{"compound": "TiAl2", "space_group": "Cmmm", "system": "(100) surface, 11.8 Å film", "method": "DFT (PBEsol)", "remark": "doubtful: it includes the strain energy of another functional's geometry", "specific surface energy [J/m^2]": 1.9}